Relaxed structures from a DFT study of the aqueous cleavage of the In-P bond of In(OH)2(H2O)-PH2 (a cluster model of InP) by HCl; 3 further explicit waters, its parts already together

They can include metastable forms and fragments. Learned potentials proposed many of the starting structures.

The products' complex (1 Cl, 13 H, 1 In, 6 O and 1 P atoms, singlet), relaxed in B3LYP-D4 in a continuum of water:
22
pbc="F F F"
O 0.369 0.007 -1.217
In -0.518 -0.364 0.645
O -1.213 -1.34 2.34
O 1.627 -0.358 1.57
P 2.621 2.651 0.499
Cl -1.051 1.998 1.26
O -2.545 -0.72 -0.427
O -1.508 -0.784 -2.893
O 0.006 -2.58 0.018
H 0.605 0.943 -1.287
H -1.539 -0.684 2.973
H 2.095 0.48 1.351
H 1.599 -0.394 2.541
H 1.901 2.933 -0.689
H 3.844 3.227 0.07
H 2.169 3.787 1.216
H -2.35 -0.804 -1.402
H -2.964 -1.554 -0.16
H -1.791 -0.071 -3.485
H -0.724 -0.418 -2.378
H -0.6 -3.236 0.399
H -0.033 -2.72 -0.942

The reactants' complex (1 Cl, 13 H, 1 In, 6 O and 1 P atoms, singlet), relaxed in B3LYP-D4 in a continuum of water:
22
pbc="F F F"
O 0.684 1.435 0.957
In 0.406 -0.62 1.024
O -0.491 -1.119 -0.986
O -1.853 -0.134 1.477
P 0.708 -2.579 2.539
Cl 1.511 -0.003 -3.087
O -0.182 2.25 -1.451
O -2.406 0.799 -1
O 2.421 -0.794 -0.216
H 0.321 1.668 -2.059
H 0.121 -0.856 -1.723
H -1.941 0.492 2.215
H -2.238 0.319 0.686
H 2.071 -2.266 2.798
H 0.222 -1.873 3.675
H 1.629 1.639 1.034
H 0.172 2.003 -0.549
H -1.304 -0.574 -1.135
H -3.19 0.995 -1.533
H -1.697 1.452 -1.255
H 2.766 -1.702 -0.25
H 2.271 -0.534 -1.162
